Computed values

Crystal	Space group	System	Method	Remark	Density of states within about 0.4 eV of the Fermi energy [states/eV per atom]
SrCu₄As₂	P4₂/mnm	Ag dopant on a Cu site, 1 in 16	PBEsol	-	0.252
CaCuAl	I4/mmm	-	HSE06	-	0.283
Mg₃Au₂Zn₂	Cmmm	-	HSE06	doubtful	0.230
Y3Co	Pnma	-	MS1	-	1.047